revPBE0 run on tetragonal trizinc diphosphide, -2% equibiaxial strain in (001) finished: calculated lowest direct bandgap = 1.794 eV [observed: unstrained Zn3P2 (tetragonal, P42/nmc): band gap = 1.5 eV (direct)]